GaN (#216), in shear on (111) along [11-2], other stresses relaxed by r²SCAN => distance between the Ga-N neighbours that the load stretches most (at 17.5% shear strain) 1.965 Å, distance between the Ga-N neighbours that the load stretches most (at 21% shear strain) 1.971 Å, distance between the Ga-N neighbours that the load stretches most (at 24.5% shear strain) 1.977 Å, distance between the Ga-N neighbours that the load stretches most (at 28% shear strain) 1.985 Å, distance between the Ga-N neighbours that the load stretches most (at 31.5% shear strain) 1.993 Å, distance between the Ga-N neighbours that the load stretches most (at 35% shear strain) 2.002 Å